Computed values

| compound | space group | functional | result |
|---|---|---|---|
| tetragonal Ni12PtGa3 | P4/mmm | r²SCAN | Pt magnetic moment 0.40 Bohr magnetons |
| orthorhombic VRuPt2 | Pmmn | r²SCAN | V magnetic moment -0.76 Bohr magnetons; Ru magnetic moment 1.04 Bohr magnetons; Pt magnetic moment 0.22 Bohr magnetons |
| Cu3MnGa2Se6 | Fdd2 | r²SCAN | Mn magnetic moment 4.10 Bohr magnetons |
| orthorhombic VNiPt4 | Cmmm | r²SCAN | Ni magnetic moment 0.69 Bohr magnetons |
| monoclinic Cs2ReClF6 | C2/m | r²SCAN | Re magnetic moment 0.90 Bohr magnetons |
| cubic PbVO3 | - | r²SCAN+U | V magnetic moment 0.93 Bohr magnetons; O magnetic moment -0.06 Bohr magnetons |
| monoclinic AgCuScF6 | C2/c | r²SCAN+U | Cu magnetic moment 0.80 Bohr magnetons |
| tetragonal BaSr2SnN | P4/mmm | r²SCAN+rVV10 | Ba magnetic moment 0.03 Bohr magnetons; N magnetic moment 0.34 Bohr magnetons |